Calculated properties

GaAlS₂Te (Imm2), superlattice, 1/1 stacking
functional: PET-OMat-S (machine-learned potential)
energy of formation: -0.73 eV per atom

Bi4Se2S (R-3m)
functional: LDA
calculated band gap: 0.00 eV

Pt₄IrCoMn₂ (P4/mmm), superlattice, 1/1 stacking
functional: PET-OMat-S (machine-learned potential)
energy of formation: -0.24 eV per atom

Zn₂Rh₃Cr (P4/mmm)
functional: MACE-MPA-0 (machine-learned potential)
bulk modulus: 168 GPa

ZnSrPF (P4/nmm)
functional: DD-r2SCANH
onset of strong absorption (10 per μm): 3.810 eV
reflectance at 589 nm: 20.29 %
refractive index at 589 nm: 2.639
extinction coefficient at 589 nm: 0.000
refractive index at 193 nm: 1.909
extinction coefficient at 193 nm: 2.891

Au₂Ti (P6/mmm)
functional: r2SCAN
lattice constant a: 4.630 Å
lattice constant c: 2.746 Å
density: 14.39 g/cm³
mean distance to the nearest neighbour: 2.697 Å
mean distance from Au to its 11 nearest neighbours: 2.867 Å

NiIn2 (I4/mcm)
functional: SevenNet-0 (machine-learned potential)
volume: 19.5 Å³ per atom

Ag₂AuPt (R3m)
functional: EAM (force field)
bulk modulus: 133 GPa

GaZnPd₄Zr₂ (P3̄m1), superlattice, 1/1 stacking
functional: LDA
remark: doubtful: it includes the strain energy of another functional's geometry
energy of formation: -0.74 eV per atom

AlScAg₂O₄ (P2/c), superlattice, 2/2 stacking
functional: HISS
volume: 12.3 Å³ per atom

CuYMgAsP (P3m1), superlattice, 1/1 stacking
functional: r2SCAN
density: 4.775 g/cm³
mean distance to the nearest neighbour: 2.583 Å
lattice constant a: 4.107 Å
lattice constant c: 6.730 Å
mean distance from P to its 7 nearest neighbours: 2.716 Å
mean distance from As to its 7 nearest neighbours: 2.656 Å

ordered InBr₀.₅Cl₀.₅ (Pmmm), superlattice, 3/3 stacking
functional: HISS
remark: doubtful: the result may have an error that comes from the set-up or the analysis
mean electron mass: 0.29 electron masses

NiCoV₂Si₂ (P6̄m2), superlattice, 1/1 stacking
functional: PBEsol
density of states within about 0.4 eV of the Fermi level: 1.004 states/eV per atom

SnInPt₂Ba₂Ge₄ (P4mm), superlattice, 1/1 stacking
functional: PBEsol
elastic Debye temperature: 237.1 K

Mn₂V (I4/mmm)
functional: PBEsol
volume: 11.1 Å³ per atom

ordered Zr₂Se₀.₅S₀.₅ (C2/m)
functional: r2SCAN
mean distance from S to its 6 nearest neighbours: 2.690 Å